We ran r2SCAN molecular dynamics on a primary Se recoil in WSe2 (2H polytype, bonded to 3 W, 150-atom cell at 0 K, at r2SCAN+rVV10's lattice, kicked about 3° off [000-1], 128° from pointing at a bonded neighbour, on a line that passes 0.2 Å from the W atom 4.9 Å ahead, one trajectory after a recoil of 46.9 eV) and found that its final number of selenium vacancies (V_Se) is 0.00, its final number of tungsten vacancies (V_W) is 1, its residual misplaced atom count (interstitial, shifted or anti-site) is 1, its number of same-species replacements is 0.00 and its final PKA displacement is 0.0 angstrom.